CoIrNi2Cu8 (I4/mmm, no. 139)
functional: AM05
remark: doubtful: it includes the strain energy of another functional's geometry
E_mix (ref. IrNiCu4 and CoNiCu4, both P4/mmm): -14.50 meV atom⁻¹